Calculations on interstitial H in KZrSe2F (P21/m) with the study of a defect (r2SCAN+rVV10, against HSE06's band edges) yield a defect formation energy of interstitial hydrogen in the +1 charge state for E_F at the top of the valence band of 0.10 eV and an E_f(defect) at E_F = (E_V + E_C)/2 for the most favorable chemical potentials of 1.07 eV.